Calculated properties

compound, symmetry, functional, result
Y6CuBr10, P-1, r2SCAN+rVV10, 4d orbital population per Y atom (occupied states) 1.9; centre of gravity of the occupied Y 4d states with respect to the Fermi energy -3.28 eV; 3d orbital population per Cu atom (occupied states) 9.5; centre of gravity of the occupied Cu 3d states with respect to the Fermi energy -4.02 eV; 4p orbital population per Br atom (occupied states) 5.4; centre of gravity of the occupied Br 4p states with respect to the Fermi energy -5.58 eV
AgTe2Se, I4mm, r2SCAN+rVV10, 4d orbital population per Ag atom (occupied states) 9.8; centre of gravity of the occupied Ag 4d states with respect to the Fermi energy -4.49 eV; 5s orbital population per Te atom (occupied states) 1.9; centre of gravity of the occupied Te 5s states with respect to the Fermi energy -11.62 eV; 5p orbital population per Te atom (occupied states) 4.1; centre of gravity of the occupied Te 5p states with respect to the Fermi energy -3.49 eV
MnTiTaO6, P4_2nm, r2SCAN+U, 2p orbital population per O atom (occupied states) 4.9; barycentre of the filled part of the O 2p band referenced to the valence band edge Ev -3.69 eV
KV(HPO3)2, Cmc2_1, r2SCAN+U, 3p orbital population per K atom (occupied states) 6.0; barycentre of the filled part of the K 3p band referenced to the valence band edge Ev -13.00 eV; 3d orbital population per V atom (occupied states) 3.0; barycentre of the filled part of the V 3d band referenced to the valence band edge Ev -2.50 eV; 1s orbital population per H atom (occupied states) 1.0; barycentre of the filled part of the H 1s band referenced to the valence band edge Ev -5.58 eV